First-principles data

## TaPd5Al in P4/mmm, V substituting for Ta, 1 in 4
mBEEF results
D(E) averaged from about 0.4 eV below to about 0.4 eV above E$_{F}$: 0.176 states/eV per atom
spin polarisation near the Fermi level: 25.97 %
net μ$_{spin}$ per cell: 1.966 Bohr magnetons
highest spin magnetic moment among all atomic sites: 2.008 Bohr magnetons

## Heusler Co$_{2}$FeGe, substitutional gallium on the germanium site, 1 of 8 replaced
r2SCAN+rVV10 results
D(E) averaged from about 0.4 eV below to about 0.4 eV above E$_{F}$: 0.205 states/eV per atom
spin polarisation near the Fermi level: 48.74 %
net μ$_{spin}$ per cell: 47 Bohr magnetons
highest spin magnetic moment among all atomic sites: 3.115 Bohr magnetons

## InZnGeAs$_{3}$ in #8
optPBE-vdW results
D(E) averaged from about 0.4 eV below to about 0.4 eV above E$_{F}$: 0.070 states/eV per atom

## NiRu$_{6}$Ta$_{5}$ in #71, neutral antisite nickel on the ruthenium sublattice (next to 1 Ni, 5 Ru and 7 Ta), periodic cell with 24 atoms
HSE06 results
D(E) averaged from about 0.4 eV below to about 0.4 eV above E$_{F}$: 0.319 states/eV per atom

## ruthenium dinitride in #58
optPBE-vdW results
D(E) averaged from about 0.4 eV below to about 0.4 eV above E$_{F}$: 0.511 states/eV per atom

## Cu3Zn in I4/mmm, Au substituting for Cu (site 2 of 2), 1 in 24
LDA results
D(E) averaged from about 0.4 eV below to about 0.4 eV above E$_{F}$: 0.268 states/eV per atom

## In$_{5}$FeY in #47
r²SCAN results
D(E) averaged from about 0.4 eV below to about 0.4 eV above E$_{F}$: 0.374 states/eV per atom
highest spin magnetic moment among all atomic sites: 2.591 Bohr magnetons

## GaTa$_{5}$B$_{2}$ in #69, neutral gallium-site vacancy, periodic cell with 32 atoms
GGA-PBEsol results
D(E) averaged from about 0.4 eV below to about 0.4 eV above E$_{F}$: 0.576 states/eV per atom

## Al$_{2}$In$_{3}$N$_{3}$As$_{2}$ in #8
HSE06 results
D(E) averaged from about 0.4 eV below to about 0.4 eV above E$_{F}$: 0.034 states/eV per atom

## ScPt2Zn in I4/mmm, neutral Zn-on-Sc antisite, 32-atom cell
HSE06 results
D(E) averaged from about 0.4 eV below to about 0.4 eV above E$_{F}$: 0.233 states/eV per atom

## Ga$_{2}$Rh$_{3}$Ca in #191, substitutional lead on the gallium site, 1 of 12 replaced
GGA-PBEsol results
D(E) averaged from about 0.4 eV below to about 0.4 eV above E$_{F}$: 0.596 states/eV per atom

## CoCaSb$_{2}$ in #129, substitutional manganese on the cobalt site, 1 of 8 replaced
r2SCAN+rVV10 results
D(E) averaged from about 0.4 eV below to about 0.4 eV above E$_{F}$: 0.490 states/eV per atom
spin polarisation near the Fermi level: -6.06 %
net μ$_{spin}$ per cell: 13.71 Bohr magnetons
highest spin magnetic moment among all atomic sites: 3.970 Bohr magnetons

## GaTi$_{2}$C MAX phase in #194
mBEEF results
D(E) averaged from about 0.4 eV below to about 0.4 eV above E$_{F}$: 0.364 states/eV per atom

## Sc2Sn3Bi in I41/amd, neutral Sc interstitial, 24-atom cell
r2SCAN+SOC results
D(E) averaged from about 0.4 eV below to about 0.4 eV above E$_{F}$: 0.477 states/eV per atom

## ZrCuGe in Pnma
HSE06 results
D(E) averaged from about 0.4 eV below to about 0.4 eV above E$_{F}$: 0.332 states/eV per atom

## Co2AlSi2 in P-3m1, As substituting for Co, 16.7% As
r²SCAN results
D(E) averaged from about 0.4 eV below to about 0.4 eV above E$_{F}$: 0.324 states/eV per atom